DFT results

Mg2GaAl3O8 [R3m], F substituting for O (next to 3 Al and 1 Mg), 1 in 32 / SevenNet-l3i5 (machine-learned potential) / ΔE$_{sub}$ 0.48 eV
orthorhombic Ga$_3$AlN$_2$P$_2$ [Amm2], zinc-on-gallium substitution (site 1 of 2), site fraction 1/18 / hybrid DFT (HSE06) / ΔE$_{sub}$ 1.05 eV
monoclinic Sr$_{10}$Si$_{10}$O [C2/m], calcium-on-strontium substitution (14-fold site), site fraction 1/20 / PET-OMAD-S (machine-learned potential) / ΔE$_{sub}$ -0.50 eV
triclinic Hf$_3$ZrS$_3$Se$_5$ [P1], iodine-on-selenium substitution (site 1 of 5), site fraction 1/10 / rev-vdW-DF2 / ΔE$_{sub}$ 0.20 eV
CoAl7 [P2/m], Ga substituting for Al (site 2 of 5), 1 in 28 / PET-OMat-S (machine-learned potential) / ΔE$_{sub}$ 0.08 eV
hexagonal Mg$_3$Ru$_2$Ga$_3$ [P$\bar{6}$2m], platinum-on-ruthenium substitution, site fraction 1/6 / mBEEF (remark: doubtful: it includes the strain energy of another functional's geometry) / ΔE$_{sub}$ -0.88 eV
trigonal molybdenum phosphide [P3m1], niobium-on-molybdenum substitution, site fraction 1/18 / hybrid DFT (HSE06) / ΔE$_{sub}$ -0.67 eV
As2SSe2 [P-1], Si substituting for As (next to 3 Se), 1 in 12 / PBEsol+D3(BJ) (remark: doubtful: it includes the strain energy of another functional's geometry) / ΔE$_{sub}$ -0.25 eV